Calculations on neutral interstitial Sr in monoclinic BiLuSr2O6 (C2/m) (30-atom cell, from the pure elements) with vdW-DF-cx (remark: doubtful: it includes the strain energy of another functional's geometry) yield a formation energy of 0.40 eV. Calculations on the (11-20) surface of V4SnC2Se (P-6m2) (7.7 Å film) with rev-vdW-DF2 yield a work function Φ of 4.46 eV. Calculations on a neutral vacancy on the Sc sublattice in monoclinic In3Sc2Y2N7 (C2/m) (42-atom cell) with DFT (r2SCAN) yield a mean outward relaxation of the nearest neighbours around the defect of 0.177 angstrom and a maximum change in position of a host atom of 0.186 angstrom. Calculations on a Ga substitutional on W in hexagonal ordered W0.5Mo0.5Se2 (P-6m2) (1 in 4) with HISS yield a calculated energy gap between occupied and unoccupied states of 0.286 eV and a largest local spin magnetic moment μ_spin of 0.585 μ_B.